bare β-Si3N4(10-10), etch step Cl2(g) → Cl (on 1 N) + Cl (on 1 Si), with the surface's N-Si parted (Cl2 breaking its Cl-Cl bond), 1.32 nm² cell | r2SCAN+rVV10 (remark: charges from the smooth valence density) | sum of the Bader charges of the atoms from the gas phase (products adsorbed) -0.68 e
vapor-phase conversion of HfI4 and Si2H6 into HfHI3 and SiH3SiH2I by exchange of ligands | ωB97M-V//ωB97X-D3(BJ) | transmission coefficient κ (Eckart tunneling, highest TS, 100 °C) 1 | transmission coefficient κ (Eckart tunneling, highest TS, 200 °C) 1 | transmission coefficient κ (Eckart tunneling, highest TS, 300 °C) 1 | transmission coefficient κ (Eckart tunneling, highest TS, 400 °C) 1
C2H4 adsorbed on the clean NiAl(110) surface, molecular adsorption, coverage 1.08 nm⁻² | r2SCAN+rVV10 | shortest C-Ni bond length between adsorbate and surface 2.07 Å | largest change in d(C–C) from the free to the adsorbed molecule 0.092 Å | largest adsorption-induced change in C-H bond length 0.004 Å
amorphous HfO2 with 6.7 OH per nm², reaction Ru(tmm)(CO)3 → Ru(tmm)(CO)2* + CO (Ru(tmm)(CO)3 = tricarbonyl(trimethylenemethane)ruthenium) at a full inhibitor layer of bis(dimethylamino)dimethylsilane (bound by SiMe2(NMe2)2 + H* → SiC4H12N* + C2H7N; 1.7 per nm²), less one molecule per cell,, 1.19 nm² cell | ωB97M-V//r2SCAN+rVV10 (remark: not checked against measurements; a spectator ligand has slipped on or left its metal; one patch of a glass that a learned potential made) | apparent barrier (transition state vs. separated reactants) 0.75 eV | surface reaction barrier starting from the adsorbed state 1.72 eV | shift of the transition-state energy by the inhibitor, inhibited less uninhibited surface, each at its best site 0.04 eV
Ta (Im-3m), jump of one solute Cr atom into a neighboring Ta vacancy, 2.86 Å jump with fractional vector 0.5, 0.5, 0.5 | PBEsol + a wind-force scattering model (remark: the same calculation in r2SCAN missed its lab check; the functionals differ widely; its sign is often wrong in transition metals) | electron-wind coefficient K = Z*_wind ρ for current along the jump (negative for a push along the electron flow) 92 micro-ohm cm
hydrogen-passivated silicon (001) 2×1 surface having SB steps with rebonded edge atoms, reaction GeH2(g) + H* → GeH3* (insertion in a surface bond) at a surface Si atom that is rebonded to a step, 4.73 nm² supercell | RPBE//r2SCAN+rVV10 (remark: not checked against measurements) | barrier height referenced to the adsorbed state 0.09 eV | apparent activation energy (TS relative to the separated reactants) -0.29 eV | Ea,rev 1.39 eV
wurtzite GaN with La on 25% of the cation sites, stress-free, one quasi-random Ga36La12N48 cell, uniform polarization reversal through the layered hexagonal structure | DFT-PBEsol (remark: not checked against measurements) | polarisation switching barrier 346.5 meV per formula unit | end-point energy difference of the switching path (final minus initial) at fixed dopant arrangement 13.8 meV per formula unit | half of the polarisation reversal 2P_s along the c-axis 113.2 μC cm⁻²
a 2-atom W cluster on Ir(111), lowest form found, unreacted with the surface | RPBE (remark: the same calculation in r2SCAN+rVV10 missed its lab check) | energy gain per atom on clustering of isolated adatoms (positive if clustering is favourable) -0.16 eV | adatom detachment energy (one atom, final state an isolated adatom) -0.31 eV | energy per metal atom referenced to the bulk phase of the metal 1.68 eV | mean adsorption energy per atom relative to free atoms (positive = exothermic) 5.97 eV